DFT results

Ca9TeSe2C9 (P-62m) / MACE-MPA-0 (machine-learned potential) / G_Hill: 31.38 GPa / VRH-averaged elastic modulus E: 81.01 GPa / maximum zone-centre phonon frequency ω_max of the modelled cell: 1574 cm⁻¹ / Ca3SeC3–Ca3TeC3 mixing energy (P-6m2 endmembers as reference): 0.776 meV/atom / Poisson's ratio (Voigt–Reuss–Hill average): 0.291 / polycrystalline longitudinal sound velocity: 5.899 km s⁻¹
Fe2Pd4SeS3 (Cm) / PET-OMat-S (machine-learned potential) / G_Hill: 43.82 GPa / VRH-averaged elastic modulus E: 116.6 GPa / maximum zone-centre phonon frequency ω_max of the modelled cell: 404.5 cm⁻¹ / FePd2Se2–FePd2S2 mixing energy (Ibam endmembers as reference): 1.896 meV/atom / Poisson's ratio (Voigt–Reuss–Hill average): 0.331 / polycrystalline longitudinal sound velocity: 4.682 km s⁻¹
Sc4Mo4B5C (P1) / PET-OMAD-S (machine-learned potential) / G_Hill: 81.97 GPa / VRH-averaged elastic modulus E: 203.3 GPa / maximum zone-centre phonon frequency ω_max of the modelled cell: 654.2 cm⁻¹ / Sc2Mo2C3–Sc2Mo2B3 mixing energy (C2/m endmembers as reference): 10.63 meV/atom / Poisson's ratio (Voigt–Reuss–Hill average): 0.240 / polycrystalline longitudinal sound velocity: 6.628 km s⁻¹
TaNb2Mo5C8 (Pm) / PET-OMAD-S (machine-learned potential) / G_Hill: 184.5 GPa / VRH-averaged elastic modulus E: 460.3 GPa / maximum zone-centre phonon frequency ω_max of the modelled cell: 714.1 cm⁻¹ / Ta3NbC4–NbMo3C4 mixing energy (Fmm2 endmembers as reference): -16.01 meV/atom / Poisson's ratio (Voigt–Reuss–Hill average): 0.247 / polycrystalline longitudinal sound velocity: 7.708 km s⁻¹
Fe4As4Te3Se (P1) / PET-OMat-S (machine-learned potential) / G_Hill: 79.79 GPa / VRH-averaged elastic modulus E: 197.6 GPa / maximum zone-centre phonon frequency ω_max of the modelled cell: 331.5 cm⁻¹ / FeAsTe–FeAsSe mixing energy (P21/c endmembers as reference): 13.09 meV/atom / Poisson's ratio (Voigt–Reuss–Hill average): 0.238 / polycrystalline longitudinal sound velocity: 5.483 km s⁻¹
La3Pd4Ga4 (Immm) / PET-MAD-S 1.6 (machine-learned potential) (remark: doubtful: it relaxed to a cell whose proportions differ from the given one's by over 8%) / G_Hill: 14.58 GPa / VRH-averaged elastic modulus E: 41.16 GPa / Poisson's ratio (Voigt–Reuss–Hill average): 0.412 / polycrystalline longitudinal sound velocity: 3.521 km s⁻¹ / polycrystalline transverse sound velocity: 1.364 km s⁻¹ / Debye temperature from elastic constants: 165.3 K
NiPt3Ag5 (Imm2) / EAM (force field) / G_Hill: 47.46 GPa / VRH-averaged elastic modulus E: 128.5 GPa / maximum zone-centre phonon frequency ω_max of the modelled cell: 188.9 cm⁻¹ / Ni4Ag5–Pt4Ag5 mixing energy (I4/mmm endmembers as reference): -6.723 meV/atom / Poisson's ratio (Voigt–Reuss–Hill average): 0.354 / polycrystalline longitudinal sound velocity: 3.837 km s⁻¹
Mg3ZnO4 (Cmmm) / MACE-MPA-0 (machine-learned potential) / G_Hill: 96.07 GPa / VRH-averaged elastic modulus E: 238.6 GPa / Poisson's ratio (Voigt–Reuss–Hill average): 0.242 / polycrystalline longitudinal sound velocity: 8.097 km s⁻¹ / polycrystalline transverse sound velocity: 4.725 km s⁻¹ / Debye temperature from elastic constants: 730.2 K
Mg6SSe5 (C2/m) / N12 / G_Hill: 46.31 GPa / VRH-averaged elastic modulus E: 112.8 GPa / Poisson's ratio (Voigt–Reuss–Hill average): 0.217 / polycrystalline longitudinal sound velocity: 5.598 km s⁻¹ / polycrystalline transverse sound velocity: 3.365 km s⁻¹ / Debye temperature from elastic constants: 412.5 K
SnGe5Si2 (I-4) / SevenNet-0 (machine-learned potential) / G_Hill: 17.86 GPa / VRH-averaged elastic modulus E: 48.27 GPa / elastic stiffness c11: 74.17 GPa / elastic stiffness c12: 42.90 GPa / elastic stiffness c13: 43.29 GPa / elastic stiffness c33: 79.35 GPa
Ag4TeSeS4 (Cm) / PET-OMat-S (machine-learned potential) / G_Hill: 17.12 GPa / VRH-averaged elastic modulus E: 46.97 GPa / maximum zone-centre phonon frequency ω_max of the modelled cell: 233.4 cm⁻¹ / Poisson's ratio (Voigt–Reuss–Hill average): 0.372 / polycrystalline longitudinal sound velocity: 3.657 km s⁻¹ / polycrystalline transverse sound velocity: 1.652 km s⁻¹
Ti6NbVCo8 (I4/mmm) / PET-OMat-S (machine-learned potential) / G_Hill: 58.65 GPa / VRH-averaged elastic modulus E: 156.3 GPa / maximum zone-centre phonon frequency ω_max of the modelled cell: 303.4 cm⁻¹ / Ti3VCo4–Ti3NbCo4 mixing energy (P4/mmm endmembers as reference): 9.198 meV/atom / Poisson's ratio (Voigt–Reuss–Hill average): 0.333 / polycrystalline longitudinal sound velocity: 5.763 km s⁻¹
InAl2P2As (Imm2) / PET-OMAD-S (machine-learned potential) / G_Hill: 34.02 GPa / VRH-averaged elastic modulus E: 88.15 GPa / Poisson's ratio (Voigt–Reuss–Hill average): 0.296 / polycrystalline longitudinal sound velocity: 5.619 km s⁻¹ / polycrystalline transverse sound velocity: 3.027 km s⁻¹ / Debye temperature from elastic constants: 354.9 K
Cs2TaBr4I2 (I4/mmm) / DFT (PBEsol) / G_Hill: 6.56 GPa / VRH-averaged elastic modulus E: 16.57 GPa / elastic stiffness c11: 21.64 GPa / elastic stiffness c12: 5.27 GPa / elastic stiffness c13: 8.52 GPa / elastic stiffness c33: 16.67 GPa
Ta6Mo2W3Co (Immm) / EAM (force field) / G_Hill: 82.39 GPa / VRH-averaged elastic modulus E: 218.3 GPa / maximum zone-centre phonon frequency ω_max of the modelled cell: 218.4 cm⁻¹ / Ta6Mo5Co–Ta6W5Co mixing energy (Immm endmembers as reference): 4.409 meV/atom / Poisson's ratio (Voigt–Reuss–Hill average): 0.325 / polycrystalline longitudinal sound velocity: 4.481 km s⁻¹
Ta2W3Mo4 (P-3m1) / PET-OMat-S (machine-learned potential) / G_Hill: 111.9 GPa / VRH-averaged elastic modulus E: 292.9 GPa / elastic stiffness c11: 400.3 GPa / elastic stiffness c12: 179.1 GPa / elastic stiffness c13: 189.7 GPa / elastic stiffness c33: 383.4 GPa